First-principles data

At the PET-OMat-S (machine-learned potential) level, HfSiSe4 in No. 88 shows a formation energy per atom of -0.64 eV/atom.